Relaxed structures from a DFT study of these cases:
- the etch step (*Ge)2GeH2 + H(g) → (*Ge)GeH3 + *Ge• (H• breaking the Ge-Ge back bond; once the site has reacted with 1 H2) on Ge(100)-(2×1), with one H on each dimer atom
- the etch step H(g) → H (on the site's neighbour Ge), with the surface's Ge-Ge parted (the first reaction of H• near the Ge-Ge back bond of (*Ge)2GeH2; once the site has reacted with 1 H2) on Ge(100)-(2×1), with one H on each dimer atom

They can include metastable forms, forms that only their symmetry keeps from distorting, and reference structures, such as a clean host or a free molecule. Many lattices were held, and may come from another functional. Learned potentials proposed many of the starting structures, and made any amorphous part.

A slab (56 Ge and 27 H atoms, net moment 1 μB), relaxed in r2SCAN+rVV10 with the first 32 atoms held:
83
Lattice="11.3135 0 0 0 11.3135 0 0 0 25" pbc="T T F"
H 3.677 0.849 6.007
H 9.331 0.846 6
H 4.808 1.98 6.007
H 10.467 1.982 6
H 0.846 3.674 6
H 6.505 3.677 6.007
H 1.982 4.811 6
H 7.637 4.808 6.007
H 3.674 6.503 6
H 9.334 6.505 6.007
H 4.811 7.639 6
H 10.465 7.637 6.007
H 0.849 9.334 6.007
H 6.503 9.331 6
H 1.98 10.465 6.007
H 7.639 10.467 6
Ge 2.828 0 6.937
Ge 8.485 0 6.937
Ge 0 2.828 6.937
Ge 5.657 2.828 6.937
Ge 2.828 5.657 6.937
Ge 8.485 5.657 6.937
Ge 0 8.485 6.937
Ge 5.657 8.485 6.937
Ge 1.414 1.414 8.352
Ge 7.071 1.414 8.352
Ge 4.243 4.243 8.352
Ge 9.899 4.243 8.352
Ge 1.414 7.071 8.352
Ge 7.071 7.071 8.352
Ge 4.243 9.899 8.352
Ge 9.899 9.899 8.352
Ge 5.664 0.012 9.777
Ge 11.291 0.019 9.76
Ge 2.831 2.842 9.769
Ge 8.51 2.796 9.761
Ge 0.014 5.636 9.752
Ge 5.629 5.682 9.764
Ge 2.855 8.455 9.759
Ge 8.463 8.494 9.766
Ge 7.082 4.25 11.082
Ge 9.897 7.056 11.112
Ge 1.422 9.898 11.081
Ge 4.282 1.475 11.177
Ge 1.409 4.234 11.213
Ge 7.06 9.896 11.226
Ge 9.896 1.402 11.262
Ge 4.233 7.064 11.269
Ge 8.477 5.613 12.492
Ge 11.312 8.488 12.456
Ge 2.839 11.31 12.452
Ge 5.729 2.922 12.58
Ge 0.025 2.827 12.686
Ge 2.784 5.635 12.693
Ge 5.663 8.489 12.707
Ge 8.462 11.28 12.699
Ge 1.477 1.307 13.994
Ge 7.028 1.456 14.05
Ge 9.865 4.286 14.012
Ge 7.149 6.992 13.982
Ge 1.326 7.147 14.009
Ge 9.961 9.803 14.009
Ge 4.163 9.97 14.012
Ge 4.247 4.213 14.075
Ge 5.118 0.521 15.28
Ge 3.327 2.269 15.254
Ge 10.788 6.173 15.28
Ge 9.003 7.921 15.273
Ge 2.29 9.012 15.274
Ge 0.512 10.772 15.271
Ge 8.515 2.821 15.414
H 4.733 7.141 15.64
Ge 4.787 5.647 15.978
H 9.466 1.893 16.203
H 7.709 3.638 16.444
H 5.477 0.144 16.737
H 2.948 2.638 16.709
H 6.082 5.33 16.721
H 11.173 5.793 16.729
H 8.637 8.328 16.72
H 2.659 8.632 16.727
H 0.143 11.164 16.721
H 3.606 5.373 16.93

A slab (56 Ge and 27 H atoms, net moment 1 μB), relaxed in r2SCAN+rVV10 with the first 32 atoms held:
83
Lattice="11.3135 0 0 0 11.3135 0 0 0 25" pbc="T T F"
H 3.677 0.849 6.007
H 9.331 0.846 6
H 4.808 1.98 6.007
H 10.467 1.982 6
H 0.846 3.674 6
H 6.505 3.677 6.007
H 1.982 4.811 6
H 7.637 4.808 6.007
H 3.674 6.503 6
H 9.334 6.505 6.007
H 4.811 7.639 6
H 10.465 7.637 6.007
H 0.849 9.334 6.007
H 6.503 9.331 6
H 1.98 10.465 6.007
H 7.639 10.467 6
Ge 2.828 0 6.937
Ge 8.485 0 6.937
Ge 0 2.828 6.937
Ge 5.657 2.828 6.937
Ge 2.828 5.657 6.937
Ge 8.485 5.657 6.937
Ge 0 8.485 6.937
Ge 5.657 8.485 6.937
Ge 1.414 1.414 8.352
Ge 7.071 1.414 8.352
Ge 4.243 4.243 8.352
Ge 9.899 4.243 8.352
Ge 1.414 7.071 8.352
Ge 7.071 7.071 8.352
Ge 4.243 9.899 8.352
Ge 9.899 9.899 8.352
Ge 11.287 0.02 9.752
Ge 2.824 2.85 9.762
Ge 8.52 2.796 9.763
Ge 0.006 5.639 9.763
Ge 5.633 5.679 9.76
Ge 2.863 8.458 9.766
Ge 8.47 8.487 9.766
Ge 5.672 11.304 9.773
Ge 4.271 1.456 11.138
Ge 7.083 4.258 11.088
Ge 9.875 7.046 11.143
Ge 1.411 9.903 11.075
Ge 1.41 4.243 11.223
Ge 7.069 9.881 11.233
Ge 9.899 1.399 11.266
Ge 4.251 7.06 11.277
Ge 2.784 0.05 12.431
Ge 5.723 2.876 12.522
Ge 8.448 5.628 12.532
Ge 0.005 8.484 12.45
Ge 0.011 2.842 12.687
Ge 2.802 5.64 12.698
Ge 5.644 8.521 12.718
Ge 8.469 11.269 12.698
Ge 4.112 10.022 13.947
Ge 1.471 1.354 14.019
Ge 7.016 1.442 14.029
Ge 4.307 4.199 14.009
Ge 9.828 4.285 14.027
Ge 1.336 7.15 14.008
Ge 9.97 9.792 14.007
Ge 6.707 7.595 14.752
Ge 5.102 0.522 15.26
Ge 3.356 2.315 15.262
Ge 10.8 6.149 15.268
Ge 9.073 7.933 15.346
Ge 2.299 9.029 15.255
Ge 0.516 10.78 15.264
Ge 8.578 2.71 15.406
Ge 5.422 5.687 15.58
H 6.171 8.692 15.73
H 9.605 1.699 15.969
H 4.254 6.327 16.354
H 7.903 3.392 16.609
H 6.237 4.888 16.604
H 5.456 0.121 16.71
H 2.986 2.697 16.715
H 11.189 5.8 16.724
H 2.709 8.664 16.7
H 0.138 11.149 16.718
H 8.969 8.399 16.824

A slab (56 Ge and 27 H atoms, net moment 1 μB), relaxed in r2SCAN+rVV10 with the first 32 atoms held:
83
Lattice="11.3135 0 0 0 11.3135 0 0 0 25" pbc="T T F"
H 3.677 0.849 6.007
H 9.331 0.846 6
H 4.808 1.98 6.007
H 10.467 1.982 6
H 0.846 3.674 6
H 6.505 3.677 6.007
H 1.982 4.811 6
H 7.637 4.808 6.007
H 3.674 6.503 6
H 9.334 6.505 6.007
H 4.811 7.639 6
H 10.465 7.637 6.007
H 0.849 9.334 6.007
H 6.503 9.331 6
H 1.98 10.465 6.007
H 7.639 10.467 6
Ge 2.828 0 6.937
Ge 8.485 0 6.937
Ge 0 2.828 6.937
Ge 5.657 2.828 6.937
Ge 2.828 5.657 6.937
Ge 8.485 5.657 6.937
Ge 0 8.485 6.937
Ge 5.657 8.485 6.937
Ge 1.414 1.414 8.352
Ge 7.071 1.414 8.352
Ge 4.243 4.243 8.352
Ge 9.899 4.243 8.352
Ge 1.414 7.071 8.352
Ge 7.071 7.071 8.352
Ge 4.243 9.899 8.352
Ge 9.899 9.899 8.352
Ge 5.666 0.011 9.78
Ge 11.291 0.018 9.759
Ge 2.829 2.843 9.769
Ge 8.51 2.794 9.761
Ge 0.014 5.635 9.752
Ge 5.631 5.68 9.764
Ge 2.855 8.453 9.758
Ge 8.463 8.495 9.767
Ge 7.082 4.246 11.084
Ge 9.893 7.052 11.11
Ge 1.419 9.893 11.079
Ge 4.28 1.475 11.177
Ge 1.406 4.23 11.214
Ge 7.057 9.891 11.232
Ge 9.893 1.398 11.262
Ge 4.232 7.061 11.267
Ge 2.838 11.301 12.447
Ge 8.472 5.614 12.492
Ge 11.309 8.484 12.453
Ge 5.726 2.92 12.584
Ge 0.022 2.821 12.685
Ge 2.784 5.633 12.691
Ge 5.661 8.481 12.709
Ge 8.462 11.277 12.703
Ge 1.465 1.289 13.985
Ge 7.021 1.452 14.049
Ge 9.863 4.284 14.005
Ge 7.142 6.986 13.993
Ge 1.321 7.14 14.003
Ge 9.958 9.795 14.01
Ge 4.158 9.96 14.008
Ge 4.235 4.208 14.082
Ge 3.31 2.252 15.24
Ge 5.108 0.515 15.273
Ge 10.787 6.165 15.277
Ge 9.002 7.914 15.276
Ge 2.287 9 15.268
Ge 0.51 10.758 15.267
Ge 8.482 2.85 15.406
H 5.129 6.911 16.04
Ge 4.616 5.471 16.138
H 9.404 1.946 16.255
H 7.648 3.708 16.38
H 5.465 0.138 16.731
H 2.938 2.622 16.697
H 3.187 5.531 16.704
H 11.176 5.783 16.724
H 8.652 8.324 16.725
H 2.662 8.621 16.719
H 0.152 11.156 16.718
H 5.478 4.678 17.121

A slab (56 Ge and 27 H atoms, net moment 1 μB), relaxed in r2SCAN+rVV10 with the first 32 atoms held:
83
Lattice="11.3135 0 0 0 11.3135 0 0 0 25" pbc="T T F"
H 3.677 0.848 6.007
H 9.331 0.846 6
H 4.808 1.98 6.007
H 10.467 1.982 6
H 0.846 3.674 6
H 6.505 3.677 6.007
H 1.982 4.811 6
H 7.637 4.808 6.007
H 3.674 6.503 6
H 9.334 6.505 6.007
H 4.811 7.639 6
H 10.465 7.637 6.007
H 0.848 9.334 6.007
H 6.503 9.331 6
H 1.98 10.465 6.007
H 7.639 10.467 6
Ge 2.828 0 6.937
Ge 8.485 0 6.937
Ge 0 2.828 6.937
Ge 5.657 2.828 6.937
Ge 2.828 5.657 6.937
Ge 8.485 5.657 6.937
Ge 0 8.485 6.937
Ge 5.657 8.485 6.937
Ge 1.414 1.414 8.352
Ge 7.071 1.414 8.352
Ge 4.243 4.243 8.352
Ge 9.899 4.243 8.352
Ge 1.414 7.071 8.352
Ge 7.071 7.071 8.352
Ge 4.243 9.899 8.352
Ge 9.899 9.899 8.352
Ge 11.293 0.023 9.76
Ge 8.519 2.803 9.762
Ge 2.821 2.85 9.765
Ge 11.302 5.65 9.778
Ge 5.634 5.682 9.766
Ge 2.86 8.459 9.76
Ge 8.471 8.484 9.77
Ge 5.679 11.299 9.756
Ge 4.26 1.421 11.116
Ge 7.07 4.234 11.086
Ge 1.417 9.894 11.08
Ge 1.418 4.252 11.226
Ge 9.842 7.035 11.178
Ge 7.079 9.9 11.219
Ge 9.912 1.418 11.265
Ge 4.254 7.081 11.27
Ge 2.827 0.003 12.455
Ge 5.707 2.84 12.499
Ge 0.01 8.477 12.453
Ge 8.395 5.592 12.584
Ge 0.035 2.851 12.7
Ge 2.826 5.653 12.706
Ge 5.68 8.525 12.704
Ge 8.488 11.286 12.688
Ge 1.514 1.354 14.01
Ge 7.031 1.447 14.018
Ge 4.319 4.164 13.984
Ge 9.862 4.29 14.05
Ge 1.349 7.154 14.015
Ge 10.017 9.842 13.993
Ge 4.168 9.99 14.008
Ge 7.109 7.068 14.092
Ge 5.143 0.524 15.284
Ge 3.394 2.31 15.278
Ge 10.798 6.197 15.282
Ge 9.058 7.996 15.255
Ge 2.305 9.029 15.275
Ge 0.548 10.806 15.273
Ge 8.512 2.79 15.414
H 4.222 6.592 15.718
Ge 5.72 6.499 16.025
H 9.456 1.826 16.168
H 7.714 3.572 16.475
H 5.521 0.129 16.731
H 2.987 2.676 16.725
H 6.023 5.166 16.704
H 11.175 5.838 16.739
H 8.696 8.38 16.71
H 2.685 8.661 16.729
H 0.151 11.174 16.722
H 6.041 7.631 17.019
